When an In atom (neighbours O at 1.98, 2.05 and 2.06 Å; nearest metal Ga at 3.29 Å; 2.38 Å from the defect) at an O vacancy (charge +2; the missing O was bonded to 2 In and 2 Zn; nearest metals In at 2.4 Å, In at 2.4 Å, Zn at 2.6 Å, Zn at 3.4 Å and Zn at 3.5 Å) in amorphous mixed oxide of indium, gallium and zinc in the atomic proportions 2:1:3 is calculated with r2SCAN ΔSCF (remark: not checked against measurements; a learned potential made the glass; without the cell's charged background, about 0.2 eV higher per unit of positive charge), the In 3d core-level shift (CLS) from the mean In binding energy in the pristine film is 1.20 eV.
We ran HSE06 ΔSCF on r2SCAN+rVV10 geometries on a surface Hf atom (bonded to 6 O; 0.8 Å below the adsorbate-free surface's top heavy atom) beside intact adsorbed CHF3 on bare monoclinic-phase HfO2 (001) substrate (coverage 0.95 per nm²) (remark: its lab check passed, but had no case like this; the surface is metastable, as it has a lower form; a bond of the surface opens; less sure for a transition metal in a compound) and found that its EB(Hf 4f7/2) − EB(substrate Hf 4f7/2) is -0.21 eV.
We ran rev-vdW-DF2 on the reaction Ru(dmbd)(CO)3* + O* → Ru(CO)3* + CH3C(CH2)C(CH3)CH2O* on Ru(10-15) precovered with 5.9 O per nm² (1.69 nm² cell, dmbd: 2,3-dimethylbutadiene) (remark: this method missed its lab check on clean surfaces' barriers; the layer rearranges into a higher form than its reference, and a lower one may exist; the search may have missed a lower arrangement of the layer; only an estimate, as no saddle converged) and found that its Ea relative to separately adsorbed reactants is 2.14 eV.
When an Y monovacancy (VY) in cubic yttrium sesquioxide (on the Y site with 6 O neighbours at a mean 2.28 Å, net spin 0 μB at charge -1 and 1 μB at charge -2, in a metastable form at charge -2) is calculated with DD-r2SCAN (remark: one charge is never the lowest (negative U); a lower electronic state was found; one vibration describes it poorly; such values missed their lab check), the SHR in charge state -1, from the geometry of charge state -2 is 27, the energy of the effective phonon mode at charge -1, 1D configuration coordinate for the -1/-2 transition is 112 meV, the SHR in charge state -2, from the geometry of charge state -1 is 110 and the energy of the effective phonon mode at charge -2, 1D configuration coordinate for the -1/-2 transition is 42 meV.
When the reaction TiCpCl3* + SiH3* → TiCpCl2* + SiH3Cl* on Si-terminated C49-TiSi2(021) (axes a < c < b) is calculated with harmonic transition-state theory on rev-vdW-DF2 (remark: this method missed its lab check on barriers; the surface itself rearranges; only an estimate, as no saddle converged), the 300 °C reverse rate constant per site at unit coverages, log10(k/s⁻¹) is -3.1.
We ran HSE06 ΔSCF on r2SCAN+rVV10 geometries on a Cl atom (bonded to Si; Cl-Si 2.09 Å; one of 2 alike) of intact adsorbed Si2Cl6 on β-Si3N4 (0001) surface without adsorbates (coverage 0.67 per nm²) (remark: its lab check passed, but had no case like this; the surface is metastable, as it has a lower form; partly dissociated, with a bond stretched by over 18%; at best metastable, as a reacted form is lower) and found that its binding energy Eb of the chlorine 2p3/2 level with respect to the vacuum level of the surface without adsorbates (calibrated to one measured line) is 204.74 eV.
We ran RPBE//r2SCAN+rVV10 on the reaction AsH2C(CH3)3(g) → AsHC(CH3)3* + H* (dissociative adsorption; AsHC(CH3)3 goes to the In atom and H to the P atom) at two top atoms that face each other across a trough (bare In and bare P) on clean (110)-oriented InP surface (1.47 nm² cell) (remark: r2SCAN+rVV10 missed its lab check on barriers) and found that its activation energy from the adsorbed state is 0.42 eV, its barrier height measured from the separated reactants is 0.30 eV and its reverse barrier is 0.31 eV.
We ran RPBE//rev-vdW-DF2 on Rh(C2H4)2* → Rh(C2H4)* + C2H4* over RhAl(110) terminated by Al and Rh, Al(CH3) precoverage 4.0 nm⁻² (1.01 nm² cell) (remark: an adsorbed state may be short-lived) and found that its Ea from the adsorbed reactant is 0.39 eV.
We ran PBEsol ΔSCF on r2SCAN+rVV10 geometries on an N atom (in C8H20N2Si; bonded to 2 C and Si, and to Mo of the surface) of reacted SiH2(NEt2)2 (split into C8H21N2Si (on Mo) and H (on Mo)) on bare Mo(110) slab (coverage 0.65 per nm²) (remark: not checked against measurements; other products may be lower) and found that its core-level N 1s binding-energy shift (relative to N bonded to 2 C and Si in gaseous SiH2(NEt2)2, after adding the adsorbate-free surface's work function) is -0.03 eV.
We ran hybrid DFT (HSE06) on Mg on Ga's site next to O on As's site in zinc-blende GaAs (F-43m) (in its lowest form at each charge) and found that its hydrostatic strain-induced shift in formation energy for charge state q = 0 at ΔV/V = -1.5% is -75 meV, its hydrostatic strain-induced shift in formation energy for charge state q = 0 at ΔV/V = +1.5% is 65 meV, its strain-induced change in formation energy of the defect in charge state 0, most favourable orientation, (001) biaxial strain of -2% is -199 meV, its strain-induced change in formation energy of the defect in charge state 0, most favourable orientation, (001) biaxial strain of +2% is 47 meV, its formation enthalpy change of the defect in charge state 0 with uniaxial loading along [110] to -1% strain, preferred orientation is -79 meV and its formation enthalpy change of the defect in charge state 0 with uniaxial loading along [110] to +1% strain, preferred orientation is -17 meV.
When S on As's site next to a vacancy of In in CuAu-I ordered InGaAs2 (P-4m2) (an ordered alloy, in its lowest form at each charge) is calculated with DD-r2SCAN (remark: not checked against measurements), the relaxation volume (charge state -1, electron reservoir at the VBM) is -27.7 Å^3, the relaxation volume at charge -1, Fermi level at the bottom of the conduction band is -43.7 Å^3, the linear strain dependence of the formation energy under in-plane biaxial tension on (001), defect charge -1, Fermi level pinned at the valence band edge is 229 meV/%, the formation energy change per unit tensile strain under uniaxial stress along [100] (tetragonal axes), lowest value over orientations, q = -1, EF at the valence band maximum is 68 meV/% and the strain coefficient of the formation energy (tension positive) for uniaxial loading along [100] of the tetragonal cell with free lateral relaxation, most positive over orientations, charge -1, Fermi level at EV is 158 meV/%.
We ran ωB97M-V//ωB97X-D3(BJ) on the gas-phase addition VOCl3 + HI → V(OH)Cl3I (remark: not checked against measurements) and found that its Δ‡H at 298 K (singlet PES, referenced to separated reactants) is 115.0 kJ mol⁻¹.
When the (21-34) twin boundary in WC-type TaN is calculated with PBEsol + Landauer transport (remark: the same calculation in r2SCAN missed its lab check on pure metals' clean boundaries; a lower structure may exist; sensitive to the cell, as the crystal has few channels), the Sharvin-corrected specific resistance is 85.6 fΩ m², the average reflection probability R is 76.3 % and the area-normalised Landauer conductance, G/A is 0.008921 ×10¹⁵ S/m².
We ran rev-vdW-DF2 on CH2CHCHCH on the Al-terminated (10-11) surface of Ni2Al3 and found that its minimum adsorbate–surface C–Al distance is 2.02 angstrom, its C–H bond distance in the adsorbate is 1.10 angstrom and its maximum C-C bond length within the adsorbate is 1.53 angstrom.
We ran HSE06 (partly with r2SCAN force constants) + T-matrix on an interstitial Mn atom (Mn_{i}) in alpha-aluminum(III) oxide (charge +3, 2 unpaired electrons) (remark: not checked against measurements; the defect's scattering is probably a little low; a charged defect's resonance can depend on the cell's size; leaves out scattering by the defect's spin or reorientation) and found that its lowest phonon scattering resonance frequency (sharp or broad) from phase-shift analysis is 6.3 THz.
We ran r2SCAN+rVV10 on the band of the bend of OH bonded to Ga (the lower in wavenumber of 2 such; one mode per cell) at the reacting site before the step O-H* + MoO2Cl2 → O-MoO2Cl* + HCl on amorphous InGaZnO4 with 6.9 OH per nm² (1.2 nm² cell) (remark: not checked against measurements; one small patch, and a learned potential made the glass) and found that its per-cell infrared absorption intensity for light polarized normal to the surface is 25 km/mol.